Computed values

| Crystal | System | Method | Remark | Core-level O 1s binding-energy shift (relative to O bonded to Mo in gaseous MoO2Cl2) [eV] | Initial-state part of the O 1s shift (relative to O bonded to Mo in gaseous MoO2Cl2) [eV] | Final-state (screening) part of the O 1s shift (relative to O bonded to Mo in gaseous MoO2Cl2) [eV] |
|---|---|---|---|---|---|---|
| InGaZnO4 (amorphous, 6.9 surface OH per nm²) | O atom (in HMoO3; bonded to H and Mo; accepting an H bond from O, donating an H bond to O) of the adsorbed product of the step O-MoO2Cl* + H2O → O-MoO2(OH)* + HCl (earlier: MoO2Cl2 binds at O-H and loses Cl as HCl), coverage 0.86 × 10¹⁴ cm⁻² | r²SCAN ΔSCF on r²SCAN+rVV10 geometries | not checked against measurements; one small patch, and a learned potential made the glass; the surface is metastable, as it has a lower form; the product may have lower forms | -1.92 | -1.26 | -0.66 |